Relaxed structures from a DFT study of Te on P's site at the P core of the 90° Shockley partial in InP (F-43m)

They can include metastable forms and reference structures, such as a clean host or a free molecule. Learned potentials proposed many of the starting structures, and made any amorphous part.

The defect in the dipole's cell (In288P287Te, net moment 1 μB), relaxed in r2SCAN:
576
Lattice="20.4103 -20.5032 0.021 22.9027 20.5032 -0.0398 0 0 16.707" pbc="T T T"
P 21.222 -17.523 0.016
In 23.618 -16.66 0.016
P 16.285 -14.095 0.018
In 18.706 -13.237 0.015
P 11.417 -10.673 0.026
P 18.675 -10.677 0.008
In 21.091 -9.824 0.004
P 21.134 -7.263 0.001
In 30.683 -6.463 0.013
In 8.951 -6.363 0.02
P 30.738 -3.908 -0.009
P 37.688 -3.923 0.026
P 8.854 -3.81 0.019
In 3.967 -2.976 0.013
In 1.121 0.426 0.013
In 8.189 0.407 0.037
P 36.917 2.916 0.038
In 39.328 3.846 0.004
In 17.372 3.902 -0.01
P 17.439 6.444 -0.001
P 24.592 6.422 -0.011
P 31.867 6.404 0.049
In 34.319 7.247 0.015
In 19.828 7.285 -0.01
In 27.007 7.275 0.002
P 12.647 9.789 -0.021
P 19.839 9.835 0
P 27.049 9.833 -0.006
In 15.04 10.629 0.023
In 22.233 10.696 -0.011
In 29.465 10.696 0.009
P 22.183 13.251 -0.012
P 29.439 13.255 -0.011
In 17.385 14.035 0.006
In 24.586 14.108 -0.018
P 24.46 16.662 -0.03
In 19.636 17.493 -0.014
P 3.544 -0.439 0.073
P 15.002 13.176 0.076
In 14.542 0.594 0.193
In 33.125 -3.104 0.263
In 31.709 3.865 0.307
P 33.882 -0.694 0.879
In 12.054 0.596 1.464
P 12.753 -3.718 1.93
P 36.02 -0.568 1.915
In 12.673 -6.295 2.033
P 30.008 -0.504 1.998
In 25.381 0.438 1.982
P 11.424 3.038 2.013
In 6.758 3.896 2.034
In 13.784 3.942 2.043
In 9.066 7.28 2.027
P 17.642 -17.515 2.121
In 20.047 -16.65 2.111
P 19.916 -14.095 2.1
P 27.084 -14.061 2.067
In 15.04 -13.266 2.109
In 22.323 -13.242 2.095
P 15.037 -10.687 2.099
P 22.285 -10.685 2.089
P 29.449 -10.682 2.072
In 31.86 -9.901 2.082
In 10.216 -9.758 2.12
In 17.465 -9.823 2.098
In 24.684 -9.824 2.087
P 31.849 -7.365 2.083
P 17.515 -7.257 2.1
P 24.714 -7.269 2.083
P 10.232 -7.174 2.106
In 19.942 -6.405 2.091
In 27.114 -6.428 2.079
P 27.213 -3.869 2.068
P 5.225 -3.811 2.113
P 20.095 -3.845 2.093
In 29.609 -3.051 2.078
In 36.526 -3.071 2.127
In 22.518 -2.97 2.074
In 7.649 -2.912 2.145
In 15.279 -2.927 2.057
P 15.903 -0.442 2.113
P 22.94 -0.429 2.05
In 4.792 0.433 2.138
In 18.274 0.425 2.101
In 40.877 0.435 2.073
P 4.394 2.977 2.078
P 18.5 2.982 2.077
P 25.676 2.99 2.061
In 35.563 3.716 2.108
In 28.114 3.828 2.09
In 20.889 3.856 2.076
P 35.513 6.313 2.085
P 21 6.412 2.08
P 28.234 6.396 2.08
P 13.839 6.475 2.077
In 16.242 7.265 2.087
In 23.396 7.284 2.08
P 16.243 9.81 2.107
P 23.434 9.842 2.08
P 30.699 9.844 2.101
In 18.632 10.665 2.09
In 25.841 10.705 2.081
P 18.586 13.215 2.096
P 25.811 13.264 2.075
In 20.971 14.087 2.079
In 28.225 14.134 2.08
P 20.845 16.639 2.069
In 23.23 17.509 2.059
P 22.869 20.056 2.06
In 34.231 -6.534 2.215
In 30.658 7.273 2.151
P 7.245 -0.374 2.256
P 33.035 2.866 2.261
P 34.182 -4.003 2.371
In 32.33 0.379 2.591
P 12.319 -0.419 3.854
In 28.813 0.425 4.036
In 37.225 0.417 4.02
P 30.646 -4.071 4.147
In 11.645 -2.882 4.089
P 26.43 -0.441 4.126
P 39.687 -0.44 4.14
P 14.918 2.972 4.116
P 7.877 3.105 4.144
In 10.267 3.939 4.112
P 10.257 6.481 4.117
P 21.236 -17.519 4.198
In 23.635 -16.66 4.192
P 16.286 -14.098 4.191
P 23.51 -14.106 4.183
In 25.905 -13.251 4.173
In 18.706 -13.242 4.186
P 11.419 -10.678 4.199
P 18.679 -10.683 4.181
P 25.855 -10.699 4.172
In 28.252 -9.873 4.164
In 13.834 -9.766 4.177
In 21.093 -9.829 4.177
P 21.138 -7.271 4.174
P 28.249 -7.331 4.167
P 13.86 -7.183 4.154
In 30.662 -6.594 4.174
In 16.31 -6.364 4.184
In 23.542 -6.404 4.168
In 9.03 -6.232 4.197
P 37.72 -3.898 4.208
P 16.428 -3.802 4.189
P 23.679 -3.848 4.162
P 9.068 -3.628 4.203
In 3.942 -2.985 4.192
In 18.894 -2.966 4.174
In 26.084 -2.99 4.155
P 3.553 -0.444 4.184
P 19.354 -0.434 4.229
In 1.151 0.433 4.169
In 14.715 0.4 4.19
In 21.781 0.436 4.167
P 29.346 2.947 4.175
P 22.071 2.988 4.16
P 36.872 2.967 4.178
In 17.304 3.832 4.155
In 39.298 3.845 4.154
In 24.481 3.861 4.153
P 31.875 6.348 4.237
P 17.405 6.39 4.173
P 24.607 6.423 4.159
In 34.306 7.24 4.173
In 12.654 7.288 4.164
In 19.797 7.252 4.167
In 27.023 7.291 4.162
P 12.643 9.827 4.168
P 19.825 9.807 4.173
P 27.075 9.858 4.164
In 15.052 10.616 4.205
In 22.218 10.681 4.168
In 29.493 10.75 4.18
P 22.175 13.236 4.167
P 29.507 13.326 4.163
In 17.397 14.054 4.189
In 24.575 14.098 4.162
P 24.443 16.651 4.153
In 19.663 17.522 4.158
In 31.847 3.761 4.337
P 15.032 13.153 4.256
In 32.942 -3.13 4.442
In 8.365 0.589 4.384
P 32.261 -0.637 5.085
In 10.849 0.589 5.653
P 30.185 -0.633 5.927
In 29.591 -3.127 6.219
P 36.175 -0.486 6.15
In 40.896 0.438 6.209
In 25.336 0.462 6.235
P 11.431 3.038 6.176
P 18.472 2.977 6.249
P 25.676 3.007 6.243
In 20.872 3.842 6.241
In 13.82 3.857 6.22
In 28.113 3.863 6.229
P 13.835 6.413 6.234
In 9.069 7.277 6.218
In 23.393 7.273 6.244
In 25.837 10.691 6.25
P 25.802 13.248 6.247
In 28.213 14.118 6.243
P 20.852 16.646 6.249
In 23.237 17.521 6.246
P 22.91 20.073 6.235
P 17.614 -17.515 6.286
In 20.029 -16.656 6.283
P 19.91 -14.099 6.278
P 27.085 -14.065 6.275
In 15.075 -13.218 6.275
In 22.319 -13.248 6.272
P 15.053 -10.652 6.261
P 22.28 -10.689 6.268
P 29.452 -10.679 6.256
In 31.857 -9.875 6.281
In 10.214 -9.759 6.283
In 17.481 -9.812 6.267
In 24.679 -9.828 6.257
P 17.528 -7.254 6.257
P 24.708 -7.274 6.258
P 31.849 -7.335 6.287
P 10.231 -7.175 6.282
In 27.111 -6.45 6.257
In 19.951 -6.404 6.26
In 12.672 -6.297 6.266
P 27.195 -3.896 6.25
P 5.205 -3.836 6.27
P 20.099 -3.849 6.251
P 12.741 -3.715 6.27
In 22.52 -2.978 6.251
In 36.522 -3.036 6.274
In 7.617 -2.918 6.27
In 15.246 -2.912 6.299
P 7 -0.431 6.319
P 22.937 -0.438 6.254
In 4.633 0.426 6.308
In 18.113 0.431 6.302
P 4.389 2.984 6.266
In 6.762 3.889 6.261
In 35.655 3.851 6.282
P 20.993 6.402 6.252
P 28.225 6.422 6.254
P 35.557 6.411 6.262
In 16.228 7.244 6.264
In 30.656 7.276 6.294
P 16.243 9.792 6.29
P 23.429 9.831 6.253
P 30.697 9.848 6.267
In 18.633 10.65 6.262
P 18.596 13.201 6.266
In 20.976 14.091 6.258
In 34.241 -6.521 6.354
P 15.655 -0.376 6.415
P 33.233 2.933 6.407
P 34.2 -3.975 6.456
In 33.875 0.448 6.772
P 10.578 -0.435 8.029
In 29.107 0.435 8.149
P 26.623 -0.431 8.242
In 37.374 0.398 8.198
In 25.899 -13.199 8.347
P 25.875 -10.65 8.347
In 28.279 -9.82 8.341
P 28.304 -7.265 8.347
P 13.893 -7.228 8.331
In 23.545 -6.4 8.348
P 30.786 -3.868 8.343
P 16.48 -3.842 8.344
P 23.689 -3.838 8.34
In 18.924 -2.986 8.346
In 26.095 -2.962 8.327
In 11.273 -2.901 8.262
P 19.354 -0.453 8.34
P 39.764 -0.452 8.311
In 21.753 0.442 8.321
P 7.935 2.982 8.327
P 22.053 2.991 8.332
P 29.378 2.98 8.289
P 14.998 3.105 8.332
In 10.294 3.894 8.276
In 17.371 3.901 8.345
In 24.462 3.872 8.32
In 39.3 3.855 8.338
P 10.255 6.441 8.299
P 24.589 6.425 8.338
In 12.656 7.247 8.321
In 19.828 7.284 8.343
In 27.005 7.278 8.339
In 34.301 7.263 8.342
P 12.649 9.789 8.331
P 27.047 9.837 8.343
In 22.235 10.694 8.345
In 29.462 10.707 8.348
P 22.188 13.249 8.346
P 29.438 13.263 8.339
In 17.394 14.027 8.348
In 24.59 14.106 8.34
P 24.467 16.66 8.332
In 19.645 17.494 8.335
P 21.233 -17.519 8.37
In 23.627 -16.654 8.37
P 16.284 -14.089 8.368
P 23.516 -14.095 8.361
In 18.706 -13.236 8.366
P 11.415 -10.66 8.378
P 18.676 -10.675 8.361
In 13.844 -9.796 8.355
In 21.091 -9.822 8.356
P 21.135 -7.262 8.353
In 8.952 -6.36 8.373
In 16.333 -6.394 8.35
In 30.706 -6.436 8.364
P 37.698 -3.928 8.355
P 8.855 -3.808 8.373
In 3.973 -2.976 8.373
P 3.562 -0.439 8.44
In 1.147 0.432 8.391
In 8.19 0.408 8.392
P 36.882 2.937 8.357
In 31.857 3.785 8.404
P 17.439 6.443 8.352
P 31.877 6.368 8.377
P 19.841 9.833 8.353
In 15.043 10.625 8.375
P 15.009 13.173 8.426
In 14.542 0.593 8.547
In 33.192 -3.092 8.613
P 33.945 -0.617 9.224
In 12.055 0.596 9.818
P 36.001 -0.631 10.115
P 12.754 -3.716 10.284
P 30.027 -0.5 10.311
In 25.37 0.443 10.325
P 17.647 -17.51 10.445
P 27.084 -14.06 10.421
In 22.324 -13.239 10.448
P 22.286 -10.683 10.441
P 29.448 -10.682 10.425
In 31.859 -9.905 10.433
In 24.686 -9.822 10.439
P 31.844 -7.368 10.435
P 24.718 -7.266 10.434
In 19.942 -6.404 10.443
In 27.118 -6.424 10.429
In 12.674 -6.292 10.385
P 27.22 -3.865 10.414
P 20.093 -3.844 10.445
In 22.516 -2.969 10.423
In 29.618 -3.048 10.422
In 15.279 -2.926 10.411
P 22.933 -0.428 10.402
In 40.861 0.441 10.421
P 4.398 2.978 10.434
P 11.424 3.038 10.367
P 18.501 2.982 10.432
P 25.671 2.993 10.395
In 35.544 3.739 10.425
In 28.107 3.836 10.375
In 6.76 3.897 10.389
In 13.784 3.941 10.398
In 20.889 3.857 10.43
P 35.511 6.328 10.418
P 21 6.413 10.434
P 28.231 6.403 10.418
P 13.84 6.474 10.43
In 9.067 7.279 10.38
In 16.243 7.264 10.441
In 23.397 7.284 10.431
In 30.651 7.292 10.44
P 23.435 9.841 10.436
P 30.697 9.858 10.437
In 18.634 10.661 10.443
In 25.843 10.704 10.433
P 18.587 13.212 10.446
P 25.813 13.263 10.432
In 20.972 14.086 10.435
In 28.228 14.133 10.436
P 20.843 16.641 10.425
In 23.23 17.51 10.416
P 22.855 20.057 10.419
In 20.054 -16.645 10.456
P 19.917 -14.092 10.452
In 15.041 -13.26 10.456
P 15.036 -10.683 10.451
In 10.217 -9.752 10.47
In 17.466 -9.821 10.45
P 17.515 -7.256 10.453
P 10.232 -7.169 10.46
P 5.229 -3.813 10.472
In 36.517 -3.147 10.458
In 7.652 -2.912 10.502
P 15.904 -0.441 10.468
In 4.802 0.434 10.503
In 18.274 0.426 10.456
P 33.021 2.883 10.538
P 16.244 9.808 10.461
In 34.228 -6.553 10.561
P 7.252 -0.375 10.614
P 34.169 -4.015 10.731
In 32.334 0.407 10.93
P 12.32 -0.419 12.209
In 11.646 -2.882 12.444
P 39.574 -0.443 12.436
In 28.817 0.405 12.353
In 37.09 0.397 12.374
In 31.662 3.908 12.408
P 21.234 -17.52 12.547
In 23.634 -16.661 12.545
P 16.281 -14.104 12.541
P 23.507 -14.107 12.536
In 25.902 -13.254 12.526
In 18.704 -13.245 12.538
P 18.677 -10.686 12.533
P 25.85 -10.702 12.526
In 28.248 -9.88 12.518
In 13.837 -9.761 12.528
In 21.092 -9.831 12.53
P 21.137 -7.273 12.525
P 28.24 -7.338 12.519
P 13.86 -7.179 12.507
In 30.653 -6.611 12.529
In 16.312 -6.363 12.537
In 23.541 -6.405 12.519
P 30.623 -4.088 12.497
P 16.43 -3.801 12.542
P 23.678 -3.848 12.51
In 3.941 -2.987 12.548
In 18.896 -2.965 12.528
In 26.081 -2.99 12.499
P 3.545 -0.445 12.539
P 26.429 -0.44 12.465
In 1.14 0.432 12.525
In 14.715 0.4 12.545
In 21.784 0.436 12.523
P 14.92 2.972 12.47
P 22.076 2.988 12.512
P 29.27 2.952 12.498
P 36.892 2.956 12.466
P 7.877 3.104 12.499
In 17.306 3.832 12.511
In 39.332 3.839 12.481
In 10.267 3.938 12.466
In 24.488 3.86 12.498
P 17.406 6.39 12.528
P 24.609 6.421 12.512
P 10.257 6.479 12.47
In 34.324 7.244 12.507
In 12.653 7.286 12.517
In 19.798 7.253 12.522
In 27.022 7.29 12.504
P 12.641 9.824 12.52
P 19.825 9.808 12.529
P 27.077 9.856 12.516
In 22.219 10.68 12.523
In 29.495 10.744 12.529
P 22.174 13.236 12.523
P 29.51 13.321 12.518
In 17.393 14.036 12.54
In 24.575 14.096 12.517
P 24.441 16.65 12.509
In 19.639 17.518 12.501
P 11.421 -10.675 12.552
In 9.032 -6.233 12.553
P 37.704 -3.913 12.56
P 9.07 -3.63 12.559
P 19.357 -0.434 12.584
P 31.856 6.435 12.563
In 15.049 10.612 12.558
P 15.024 13.149 12.609
In 8.369 0.589 12.742
In 32.916 -3.159 12.799
P 32.215 -0.661 13.37
In 10.851 0.589 14.01
P 30.162 -0.646 14.264
P 36.176 -0.525 14.543
In 40.816 0.426 14.536
P 11.433 3.038 14.53
P 17.607 -17.52 14.631
In 20.027 -16.663 14.633
P 19.903 -14.105 14.63
P 27.082 -14.068 14.628
In 22.312 -13.253 14.626
In 15.095 -13.2 14.631
P 22.274 -10.694 14.622
P 29.448 -10.685 14.609
P 15.058 -10.641 14.615
In 31.853 -9.884 14.634
In 10.218 -9.764 14.64
In 17.488 -9.807 14.621
In 24.673 -9.833 14.611
P 17.53 -7.251 14.611
P 24.699 -7.279 14.611
P 31.841 -7.345 14.642
P 10.232 -7.18 14.637
In 27.102 -6.458 14.61
In 19.954 -6.402 14.613
In 12.672 -6.298 14.621
P 27.175 -3.902 14.599
P 5.205 -3.842 14.624
P 20.102 -3.848 14.604
P 12.742 -3.716 14.625
In 29.571 -3.145 14.572
In 36.513 -3.075 14.642
In 22.524 -2.978 14.603
In 7.616 -2.919 14.624
P 22.946 -0.439 14.607
In 25.35 0.456 14.588
P 4.385 2.982 14.619
P 18.478 2.977 14.604
P 25.672 3.003 14.598
In 20.88 3.842 14.596
In 6.759 3.886 14.614
In 13.821 3.858 14.574
In 28.097 3.875 14.59
In 35.893 3.894 14.631
P 13.835 6.414 14.588
P 20.996 6.402 14.607
P 28.215 6.427 14.609
P 35.572 6.422 14.612
In 16.228 7.246 14.618
In 9.067 7.273 14.572
In 23.396 7.27 14.599
P 16.24 9.794 14.644
P 23.431 9.828 14.608
P 30.697 9.851 14.625
In 18.63 10.654 14.618
In 25.839 10.686 14.605
P 18.588 13.205 14.626
P 25.803 13.244 14.601
In 20.968 14.095 14.608
In 28.215 14.111 14.598
P 20.834 16.653 14.595
In 23.222 17.523 14.593
P 22.851 20.073 14.565
In 34.231 -6.526 14.709
In 15.248 -2.911 14.654
P 6.998 -0.433 14.672
In 4.631 0.425 14.659
In 18.116 0.432 14.658
Te 33.174 2.924 14.726
In 30.635 7.283 14.66
P 34.177 -3.984 14.817
P 15.657 -0.376 14.769
In 33.8 0.125 15.186
P 10.577 -0.437 16.383
In 29.125 0.413 16.524
In 11.272 -2.903 16.616
P 26.633 -0.436 16.599
In 37.341 0.353 16.648
In 10.293 3.893 16.629
P 23.509 -14.102 16.714
In 25.893 -13.208 16.701
P 25.865 -10.66 16.701
In 13.844 -9.798 16.713
In 28.269 -9.835 16.695
P 28.284 -7.284 16.701
P 13.893 -7.23 16.685
In 16.334 -6.395 16.705
In 23.543 -6.401 16.703
P 16.483 -3.842 16.698
P 23.688 -3.84 16.695
In 18.927 -2.986 16.7
In 26.095 -2.966 16.686
P 19.36 -0.453 16.693
P 39.752 -0.454 16.673
In 21.761 0.44 16.676
P 7.934 2.981 16.68
P 22.061 2.989 16.689
P 29.322 2.971 16.671
P 14.999 3.106 16.686
In 24.472 3.868 16.686
P 10.254 6.44 16.653
In 12.655 7.247 16.675
